Crystal	Case	Functional	Remark	Hirshfeld charge on Pd [e]	Hirshfeld charge per Cp ligand [e]	Pd Hirshfeld spin population	Hirshfeld spin population on each cyclopentadienyl ligand
gaseous PdCp2	name: bis(cyclopentadienyl)palladium	ωB97X-D3(BJ)	a ground state's spin is unsure	0.68	-0.34	0.99	0.51